First-principles data

the aqueous cleavage of the Si-Si bond of Si(OSiH3)3-SiH3 (a cluster model of silicon under its native oxide) by F⁻ (3 additional explicit water molecules, 1 M etchant, associative mechanism) was studied in r2SCAN-D4/SMD//B3LYP-D4 (remark: this method missed its lab check; the change with temperature is unreliable), where its log10 of the Eyring rate per bond in s⁻¹ (80 °C, 1 mol/L of etchant) equals 1.5.